DFT results

* amorphous TiO2 film surface with an areal OH density of 4.1/nm², dicarbonyl(methylcyclopentadienyl)(nitrosyl)molybdenum adsorbed, 1.46 nm² supercell: transition-state theory on ωB97M-V//r²SCAN+rVV10 (remark: not checked against measurements; one patch of a glass that a learned potential made) activation energy of non-dissociative desorption at 250 °C (Arrhenius) 1.03 eV, log10(k_des/s⁻¹) for molecular desorption at 150 °C 5.9, log10(k_des/s⁻¹) for molecular desorption at 250 °C 8.3, log10(k_des/s⁻¹) for molecular desorption at 350 °C 9.9, log10(k_des/s⁻¹) for molecular desorption at 450 °C 11.0
* isolated system of one neutral nitrogen atom and one neutral sodium atom, unrestricted formalism, lowest electronic state obtained: scalar-relativistic r²SCAN total spin squared ⟨S²⟩ at an interatomic distance of 0.3 Å 2.02, total spin squared ⟨S²⟩ at an interatomic distance of 0.35 Å 2.03, total spin squared ⟨S²⟩ at an interatomic distance of 0.4 Å 2.02, total spin squared ⟨S²⟩ at an interatomic distance of 0.45 Å 2.03, total spin squared ⟨S²⟩ at an interatomic distance of 0.5 Å 2.00, total spin squared ⟨S²⟩ at an interatomic distance of 0.6 Å 2.00
* amorphous In-Ga-Zn oxide (In:Ga:Zn = 1:3:6), Ga atom (bonded to 4 O at 1.83 to 1.90 Å), defect-free, quenched sample 4: LAK on r²SCAN geometries (remark: such values missed their lab check; a learned potential made the glass) ⁷¹Ga C_Q 17.6 MHz
* 3-atom In cluster on the bare (001) surface of tetragonal, β-Mo2N-type W2N, unreacted with the surface: r²SCAN+rVV10 (remark: this method missed its lab check; the program warned about an electronic state; the slab's magnetism may be an artefact; the surface is metastable, as it has a lower form) energy of the heaped or upright form less the flat-lying form 0.89 eV
* gaseous NHBr, name: bromohydridonitrogen: B2GP-PLYP-D3(BJ)//ωB97X-D3(BJ) (remark: not checked against measurements) VIE 10.29 eV, vertical first electron affinity 1.22 eV, adiabatic electron affinity (anion is a weakly bound complex of fragments) 1.65 eV, vertical photodetachment energy of the anion (loosely associated fragments) 3.77 eV
* amorphous In-Ga-Zn oxide (In:Ga:Zn = 1:3:2), O atom (bonded to 2 Ga and 1 Zn; 3.86 Å from the defect) at interstitial H (charge +1; as a hydroxyl; nearest metals Ga at 2.4 Å, Zn at 2.5 Å, Ga at 2.9 Å, In at 3.0 Å and In at 3.0 Å): r2SCAN (remark: such values missed their lab check; a learned potential made the glass; the sign means little, as η is near 1) NQCC C_Q for ¹⁷O 5.21 MHz, asymmetry parameter of the nuclear quadrupole interaction 0.92
* vacuum-separated ZrO2 (001) slab containing 6 cation planes and constructed from the non-centrosymmetric orthorhombic structure (space group Pca2_1), polar c axis, 2 NH3 adsorbed on each surface per 27 Å² cell, surfaces labeled by the as-cut polarization: HSE06 on r²SCAN+rVV10 geometries (remark: not checked against measurements; the film left that phase as it relaxed, and what it became depends on the search; sensitive to the arrangement of H) ΔE_vac (P+ surface minus P− surface) -1.26 eV
* β-Si3N4(0001) covered with Cl (6.0 nm⁻²) and NH (6.0 nm⁻²), reaction Cl* + SiMe3(NMe2) → NMe2* + SiMe3Cl (SiMe3(NMe2) = (dimethylamino)trimethylsilane), surface cell area 1.50 nm², p = 10 Pa: transition-state theory on ωB97M-V//r²SCAN+rVV10 (remark: r2SCAN+rVV10 missed its lab check on sticking probabilities; the saddle covers only part of the step) log10 of the net turnover frequency in s⁻¹ at 150 °C, neglecting competing reactions -44.8, log10 of the net turnover frequency in s⁻¹ at 250 °C, neglecting competing reactions -37.1, log10 of the net turnover frequency in s⁻¹ at 350 °C, neglecting competing reactions -31.8, log10 of the net turnover frequency in s⁻¹ at 450 °C, neglecting competing reactions -28.0